Calculated properties

compound; space group; method; mean distance between the vanadium site and the 6 closest atoms [Å]
monoclinic V₂SnO₆; C2/c, no. 15; DFT (r2SCAN); 1.920